Simulation summary

Compound & Symmetry & Case & Functional & Remark & Result & measured \\
\hline
Li2PbSnO4 & P-6m2 & - & MACE-MPA-0 (machine-learned potential) & - & elastic constant C44 35.57 GPa; Poisson's ratio (Hill average) 0.386 & - \\
LaLuAsBi & R3m & - & MACE-MPA-0 (machine-learned potential) & - & elastic constant C44 49.08 GPa; Poisson's ratio (Hill average) 0.263; longitudinal speed of sound in a polycrystal 3.554 km/s; transverse speed of sound in a polycrystal 2.016 km/s; elastic Debye temperature 215.8 K & - \\
HgZnS2 & P6_3mc & on the lattice of HgZnSe2 & Stillinger-Weber (force field) & - & elastic constant C44 25.61 GPa; Poisson's ratio (Hill average) 0.273; longitudinal speed of sound in a polycrystal 4.133 km/s; transverse speed of sound in a polycrystal 2.308 km/s; elastic Debye temperature 260.7 K & - \\
LaCe2SnO & P4/mmm & - & SevenNet-0 (machine-learned potential) & - & elastic constant C44 14.47 GPa; Poisson's ratio (Hill average) 0.361; longitudinal speed of sound in a polycrystal 3.580 km/s; transverse speed of sound in a polycrystal 1.669 km/s; elastic Debye temperature 192.9 K & - \\
B2 RhMn & - & - & r²SCAN & - & elastic constant C44 104.5 GPa; largest spin moment on one atom 3.726 μB; Poisson's ratio (Hill average) 0.290; longitudinal speed of sound in a polycrystal 5.635 km/s; transverse speed of sound in a polycrystal 3.066 km/s; elastic Debye temperature 424.1 K & RhMn (tetragonal CuAu (L1_0) type, P4/mmm): ordered moment 2.3 μB (for Mn, 77 K, neutron diffraction) \\
ScGaMgO4 & R3m & - & MACE-MPA-0 (machine-learned potential) & - & elastic constant C44 68.95 GPa; Poisson's ratio (Hill average) 0.318; longitudinal speed of sound in a polycrystal 7.570 km/s; transverse speed of sound in a polycrystal 3.911 km/s; elastic Debye temperature 575.8 K & - \\
MnNi3Cu3 & I4mm & - & MACE-MPA-0 (machine-learned potential) & - & elastic constant C44 104.6 GPa; Poisson's ratio (Hill average) 0.315; longitudinal speed of sound in a polycrystal 5.311 km/s; transverse speed of sound in a polycrystal 2.762 km/s; elastic Debye temperature 404.1 K & - \\
EuMg2Au2 & I4/mmm & - & MACE-MPA-0 (machine-learned potential) & - & elastic constant C44 22.96 GPa; Poisson's ratio (Hill average) 0.350 & - \\
CsCl-type MgLa & - & - & HSE12+SOC & - & elastic constant C44 37.27 GPa; Poisson's ratio (Hill average) 0.227 & - \\
Fe7Ni9 & I4/mmm & - & EAM (force field) & not the ground state; doubtful: it relaxed to a cell whose proportions differ from the given one's by over 8% & elastic constant C44 106.9 GPa; Poisson's ratio (Hill average) 0.325 & - \\
CsNa2VSe4 & I-42m & - & PET-OMat-S+D3(BJ) (machine-learned potential) & - & elastic constant C44 8.70 GPa; Poisson's ratio (Hill average) 0.325; longitudinal speed of sound in a polycrystal 2.996 km/s; transverse speed of sound in a polycrystal 1.526 km/s; elastic Debye temperature 162.6 K & - \\
Sc2AuGa3 & P3m1 & - & PET-MAD-S 1.6 (machine-learned potential) & - & elastic constant C44 62.18 GPa; Poisson's ratio (Hill average) 0.257; longitudinal speed of sound in a polycrystal 4.586 km/s; transverse speed of sound in a polycrystal 2.622 km/s; elastic Debye temperature 329.1 K & - \\
TiPdPb & F-43m & - & r²SCAN & - & elastic constant C44 48.00 GPa; Poisson's ratio (Hill average) 0.346; longitudinal speed of sound in a polycrystal 4.217 km/s; transverse speed of sound in a polycrystal 2.048 km/s; elastic Debye temperature 250.3 K & - \\
NbTe & P63/mmc & - & PET-OMAD-S (machine-learned potential) & - & elastic constant C44 134.5 GPa; Poisson's ratio (Hill average) 0.275; longitudinal speed of sound in a polycrystal 4.921 km/s; transverse speed of sound in a polycrystal 2.740 km/s; elastic Debye temperature 329.4 K & - \\
MoGe2 & P6_222 & - & PET-OMAD-S (machine-learned potential) & - & elastic constant C44 107.8 GPa; Poisson's ratio (Hill average) 0.242; longitudinal speed of sound in a polycrystal 5.918 km/s; transverse speed of sound in a polycrystal 3.450 km/s; elastic Debye temperature 464.1 K & - \\
In4NAsP2 & P3m1 & - & PET-OMat-S (machine-learned potential) & - & elastic constant C44 25.74 GPa; Poisson's ratio (Hill average) 0.298; Vickers hardness (empirical estimate) 4.306 GPa; longitudinal speed of sound in a polycrystal 4.375 km/s; transverse speed of sound in a polycrystal 2.347 km/s; elastic Debye temperature 268.8 K & - \\